gaseous GaMe(iBu)⁺, singlet, cation of: isobutyl(methyl)gallium
functional: ωB97X-D3(BJ)
zero-point energy E_ZP: 4.305 eV

gaseous Zn(NHMe)2⁻, doublet, anion of: bis(methylamido)zinc
functional: ωB97X-D3(BJ)
remark: the ion is at best metastable
zero-point energy E_ZP: 2.840 eV

gaseous InHEt⁻, singlet, anion of: ethylhydridoindium
functional: ωB97X-D3(BJ)
zero-point energy E_ZP: 1.815 eV

gaseous MnOCl2⁻, quintet, anion of: dichlorooxomanganese
functional: ωB97X-D3(BJ)
zero-point energy E_ZP: 0.092 eV